Calculated properties

When an anatase-type TiO2–SiO2 superlattice with (001) stacking (2 and 1 cation planes in turn, stress-free, space group C2/c, the ideal anatase cell's axes a ≤ b, single domain at 0 K and fixed strain) is calculated with GGA-PBEsol (remark: the same calculation in r2SCAN+rVV10 missed its lab check), the smallest principal component of the static permittivity tensor is 13.0, the middle eigenvalue of ε_static is 19.3 and the largest principal component of the total (electronic + ionic) static dielectric tensor is 19.6. We ran GGA-PBEsol on a B1-MgO/B1-ZnO (111) superlattice (1 and 1 cation planes in turn, stress-free, space group R-3m, pseudocubic axes a ≤ b ≤ c, single domain at 0 K and fixed strain) (remark: not checked against measurements; r2SCAN+rVV10 misses the rise in permittivity seen in real (Be,Mg)O films) and found that its smallest principal component of the static permittivity tensor is 14.7, its middle eigenvalue of ε_static is 17.4 and its largest principal component of the total (electronic + ionic) static dielectric tensor is 17.4. When Lu-doped rutile TiO2 with 1 Lu replacing Ti and 1 interstitial H per 16 formula units (lowest arrangement found, stress-free, space group P1, the ideal rutile cell's axes a ≤ b, single domain at 0 K and fixed strain) is calculated with LDA (remark: the same calculation in r2SCAN+rVV10 missed its lab check; the rutile cell can't hold a distortion that may lower it; the cell is polar, so this may be a frozen ferroelectric's response; undoped rutile TiO2 comes out much too soft), the smallest principal component of the static permittivity tensor is 127, the middle eigenvalue of ε_static is 157 and the largest principal component of the total (electronic + ionic) static dielectric tensor is 268. We ran GGA-PBEsol on In-doped rutile TiO2 with 1 In replacing Ti and 1 interstitial H per 16 formula units (lowest arrangement found, stress-free, space group P1, the ideal rutile cell's axes a ≤ b, single domain at 0 K and fixed strain) (remark: the same calculation in r2SCAN+rVV10 missed its lab check; the rutile cell can't hold a distortion that may lower it; the cell is polar, so this may be a frozen ferroelectric's response; undoped rutile TiO2 comes out much too soft) and found that its smallest principal component of the static permittivity tensor is 149, its middle eigenvalue of ε_static is 189 and its largest principal component of the total (electronic + ionic) static dielectric tensor is 380. When Ruddlesden-Popper Sr5Ti4O13 with 1 Sn for Ti in 2 formula units (stress-free, space group P1, the ideal Ruddlesden-Popper cell's axes a ≤ b, single domain at 0 K and fixed strain) is calculated with GGA-PBEsol (remark: the same calculation in r2SCAN+rVV10 missed its lab check; a very soft mode makes the permittivity uncertain along one axis; functionals disagree on whether it's polar; the cell is polar, so this may be a frozen ferroelectric's response), the smallest principal component of the static permittivity tensor is 52.5, the middle eigenvalue of ε_static is 334 and the largest principal component of the total (electronic + ionic) static dielectric tensor is 429. When perovskite-phase BaZrO3 with 1 gallium and 1 niobium co-substituted for zirconium in every 8 formula units (lowest arrangement found, stress-free, space group C2/m, pseudocubic axes a ≤ b ≤ c, single domain at 0 K and fixed strain) is calculated with LDA (remark: the same calculation in r2SCAN+rVV10 missed its lab check), the smallest principal component of the static permittivity tensor is 46.9, the middle eigenvalue of ε_static is 52.1 and the largest principal component of the total (electronic + ionic) static dielectric tensor is 63.7. We ran GGA-PBEsol on perovskite (SrTiO3)_8 containing 1 Sr-site Nd and 1 Ti-site Al (one quasi-random cell, stress-free, space group P1, pseudocubic axes a ≤ b ≤ c, single domain at 0 K and fixed strain) (remark: the same calculation in r2SCAN+rVV10 missed its lab check; the cell is polar, so this may be a frozen ferroelectric's response; omits the quantum motion that keeps real SrTiO3 non-polar) and found that its smallest principal component of the static permittivity tensor is 122, its middle eigenvalue of ε_static is 215 and its largest principal component of the total (electronic + ionic) static dielectric tensor is 301.